Simulation summary

We ran N12 on Zn3Se2Te (I-4m2, tetragonal) and found that its electron band mass is 0.09 m_e.
When Be2Zn2CdSSe4 (Imm2, orthorhombic) is calculated with DFT (LDA), the electron band mass is 0.15 m_e.
When Ba6SbAsCl2Br4 (I4/mmm, tetragonal) is calculated with DFT (LDA), the electron band mass is 0.31 m_e.
When Na2MgSnSe4 (I-4, tetragonal) is calculated with DFT-PBEsol, the electron band mass is 0.24 m_e.
We ran DFT (r2SCAN) on MgZn2HgSTe3 (Pm, monoclinic) and found that its electron band mass is 0.11 m_e.
We ran DFT-PBEsol on Ba4SiGe3N8 (P-4, tetragonal) and found that its electron band mass is 0.92 m_e.
We ran DFT (r2SCAN) on In2Sb4O8BrCl (I4/mmm, tetragonal) and found that its electron band mass is 0.27 m_e.
We ran r2SCAN+D3(BJ) on Ga2AlInTe2S2 (Cm) and found that its electron band mass is 0.18 m_e.